Calculated properties

[HSE06@PBE] In3GaSe4 (P3m1): calculated energy band gap = 0.95 eV
[HSE06@PBE] hexagonal AlB5N6 (P-62m, no. 189), 1.5 GPa: calculated energy band gap = 5.24 eV